## diamond cubic Si (space group Fd-3m), Ga on Si's site next to interstitial Na, charge 0, atom: Na with 1 Ga at 2.50 Å and 9 Si at 2.53 to 2.79 Å, part of the defect
HSE06 ΔSCF on r²SCAN geometries results
remark: such values missed their lab check, which had only other elements; one k-point can split like atoms by about 0.3 eV
Na 1s core-level binding energy shift relative to interstitial Na in charge state +1: -0.52 eV